1. free-standing (-111) slab of monoclinic (P21/c) ZrO2 with 6 cation layers, unpassivated slab, 1 Hf in place of Zr per 44 Å² in-plane cell, dopants in the second cation plane from the surface: PBEsol on r2SCAN+rVV10 geometries (remark: the same calculation in r2SCAN+rVV10 missed its lab check) segregation energy from the film's middle (negative if favorable) -0.002 eV per Hf